PET-OMat-S (machine-learned potential) run on CrNiRh₂ (P4/mmm) finished: volume = 12.9 Å³/atom
rigid-ion Morse (force field) run on Ba₃Sr₃ZrO₈ (C2/m) finished: volume = 19.4 Å³/atom